DFT-HSE06 predicts that Li at an interstitial site complexed with a single vacancy in diamond cubic Si (charge +1, spin 1, about Cs symmetry, nucleus: Si with 3 Si at 2.31 to 2.35 Å and 1 Li at 2.46 Å, with the most spin, mean of 2 alike) (remark: the isotropic part lacks core polarization) has a Fermi-contact hyperfine coupling a for silicon-29 of -42.0 MHz and a silicon-29 dipolar hyperfine coupling constant (A∥ − A<sub>iso</sub>)/2 of -25.0 MHz.